Formula	Symmetry	System	Functional	Remark	Result	experiment
SnGa5Sr3Ba2	P-6m2	As incorporated on the Sn sublattice, substitution level 1/4	PBEsol	doubtful	density of states within about 0.4 eV of the Fermi level 0.349 states/eV per atom	-
Cr5Mo4(110)	I4/mmm	12.6 Å thin film	HSE06	-	density of states within about 0.2 eV of the Fermi level 0.556 states/eV per atom	-
RhTi7	Immm	-	PBEsol	-	formation energy -0.21 eV/atom	-
Ir	-	(0001)-oriented slab, thickness ≈ 13 Å, Ru substituted for the outermost Ir	PBEsol+DMFT	-	largest lasting moment of a d shell in the paramagnet 0.173 μB; largest instantaneous moment of a d shell 1.627 μB; mass enhancement of the quasiparticles 1.104	-
GaMnV	I4mm	-	MACE-MPA-0 (machine-learned potential)	-	formation energy -0.25 eV/atom	-
NbTa2VC4	I-4m2	-	v2-sregTM	-	density of states within about 0.4 eV of the Fermi level 0.449 states/eV per atom	-
Mo2Ta2C3	P-1	neutral Mo vacancy, 28-atom cell, chemical potentials of the pure elements	PBEsol	-	formation energy 2.94 eV	-
Hf6BGe2	P31m	-	r2SCAN+D3(BJ)-ATM	-	density of states within about 0.4 eV of the Fermi level 0.578 states/eV per atom	-
Ag7Cu2	C2/m	neutral Cu-on-Ag antisite (site 2 of 4), 27-atom cell, Cu-rich	OFR2	doubtful: it includes the strain energy of another functional's geometry	formation energy 0.39 eV	-
Ag4Au(101)	I4/mmm	8.5 Å thin film	HSE06	-	density of states within about 0.2 eV of the Fermi level 0.284 states/eV per atom	-
Cr2Y2C3	C2/m	B incorporated on the C sublattice (3-fold site), substitution level 1/12	OFR2	-	density of states within about 0.4 eV of the Fermi level 0.616 states/eV per atom	-
Ca3N2	C2/m	-	PBEsol+D3(BJ)	doubtful: it includes the strain energy of another functional's geometry	formation energy -1.23 eV/atom	Ca3N2 (Ia-3): formation enthalpy -436 kJ/mol, or -0.904 eV/atom (298 K)
MoW4O12	I4/mmm	neutral W vacancy, 34-atom cell, chemical potentials of the pure elements	r2SCAN	doubtful	formation energy -2.41 eV	-
Ir2NiO6	P42/mnm	(001) surface, 13.9 Å film	HSE12s	doubtful: it includes the strain energy of another functional's geometry	surface energy 1.60 J/m2	-
filled skutterudite Os4BaSb12	-	neutral Os vacancy, 34-atom host supercell	HSE06	-	density of states within about 0.4 eV of the Fermi level 0.304 states/eV per atom	-
Mg3SSe2	Cc	(010) surface, 12.4 Å film	HSE06	-	calculated band gap 3.82 eV	-
C15 Cr2Ti	-	Sn incorporated on the Ti sublattice, substitution level 1/8	mBEEF	-	substitution energy 0.31 eV	-
InScO3	R-3	-	r2SCAN	-	volume 13.2 Å³/atom	-
NiAs-type SnIr	-	Mn incorporated on the Ir sublattice, 16.7% Mn doping	LDA	-	density of states within about 0.4 eV of the Fermi level 0.555 states/eV per atom; spin polarisation near the Fermi level -20.48 %; net spin moment of the cell 3.17 μB; largest spin moment on one atom 3.202 μB	-
ordered WTe0.75S1.25	Pm	-	r2SCAN+rVV10	doubtful: it includes the strain energy of another functional's geometry	formation energy -0.56 eV/atom	-
Sr3SeTe2	Immm	-	r2SCAN	-	volume 35.5 Å³/atom	-
V4Pd	Fmmm	(010) surface, 6.4 Å film	vdW-DF	doubtful: it includes the strain energy of another functional's geometry	surface energy 2.12 J/m2	-
FeNb4P	P4/mcc	-	PBEsol	-	density of states within about 0.4 eV of the Fermi level 0.977 states/eV per atom	-
In4N3P	P3m1	neutral N vacancy (site 3 of 3), 32-atom host supercell	SG4	-	density of states within about 0.4 eV of the Fermi level 0.150 states/eV per atom	-
ScYO2	R-3m	neutral Y antisite on the Sc site, 28-atom cell, chemical potentials of the pure elements	r2SCAN+rVV10	-	formation energy 0.14 eV	-
PtCo2Ir(100)	P4/nmm	7.4 Å thin film	PBEsol	-	work function 5.28 eV	-
NiTiSi	P-62m	neutral Si vacancy (next to 6 Ni and 3 Ti), 27-atom cell, chemical potentials of the pure elements	PBEsol	-	formation energy 2.79 eV	-
GeSb2Se2Te2(10-11)	R-3m	10.6 Å thin film	r2SCAN	-	calculated band gap 0.20 eV	-
Al2CuAg2	Imm2	neutral Al antisite on the Cu site, 35-atom cell, chemical potentials of the pure elements	r2SCAN+SOC	doubtful: it includes the strain energy of another functional's geometry	formation energy 0.01 eV	-
MnSb2O6	P-31m	Bi incorporated on the Sb sublattice, 25% Bi doping	PBEsol	doubtful: the moment doesn't fit the electron count, so bands are partly filled on this k-mesh	net spin moment of the cell 9.892 μB; largest spin moment on one atom 4.188 μB	-
M-type TaGdO4(110)	C2/c	14.4 Å thin film	r2SCAN	-	magnetic moment 1.17 μB/atom	-
WFePd6	P4/mmm	neutral Pd vacancy (next to 4 Fe and 8 Pd), 32-atom cell	HSE06	-	density of states within about 0.4 eV of the Fermi level 0.322 states/eV per atom; spin polarisation near the Fermi level 16.52 %; net spin moment of the cell 17.21 μB; largest spin moment on one atom 3.675 μB	-